Calculated properties

CuAu-ordered GaAlAs2 (P-4m2), -3% uniaxial strain along [100]; MACE-MPA-0 (machine-learned potential); E_strained − E_unstrained 6.494 meV atom⁻¹; tension-positive uniaxial stress -2.931 GPa
Ti3SiO8 (#65), [010]–[100] shear strain: +2.4%; rigid-ion Morse (force field); E_strained − E_unstrained 1.957 meV atom⁻¹; stress in shear 2.634 GPa